Formula  Case  Method  Remark  Energy relative to the polar phase [meV per 4-atom cell]
SnS-type PbGeSSe monolayer with an upper Ge–Se sublayer and a lower Pb–S sublayer  in a form with the polar displacement turned along the zigzag axis, on the polar form's lattice  DFT (PBEsol)  not checked against measurements  17.19
an SnS-type monolayer of PbSnSeTe (Sn and Se above, Pb and Te below)  in a form that is relaxed from a start with the two planes slid opposite ways, and the metals close together between the chalcogens, on the polar form's lattice  r2SCAN+rVV10  not checked against measurements  256.89
SnS-type PbSnSSe monolayer with an upper Sn–S sublayer and a lower Pb–Se sublayer  in a form with no polar shift, on the polar form's lattice  r2SCAN meta-GGA  not checked against measurements  136.97
Janus monolayer of SnS-type SnSiS2 with the SiS half above and the SnS half below  in a form with the polar displacement turned along the zigzag axis, on the polar form's lattice  DFT (PBEsol)  not checked against measurements; the gap closes away from the polar form, so it's sensitive to the k-mesh  415.95
an SnS-type monolayer of SiGeSeTe (Si and Te above, Ge and Se below)  in a form with the polar displacement along the diagonal, on its own relaxed lattice  DFT (PBEsol)  not checked against measurements; the gap closes, so it's sensitive to the k-mesh  7.67
2D PbSe (monolayer, SnS prototype)  in a form with no polar shift, on its own relaxed lattice  DFT-LDA  not checked against measurements; it has no polar well  0.00